DFT results

the Ag2Ga2Te3S (001) surface [C2, monoclinic] was studied in DFT (r2SCAN), where its surface formation energy equals 0.33 J m⁻².

Within an optimally tuned hybrid (PBE-based, with a spin-orbit correction), AgMgGaSe3 [I-42d, tetragonal] is found to have an excess of the minimum direct energy gap over Eg as predicted by the optimally tuned hybrid of 0.00 eV.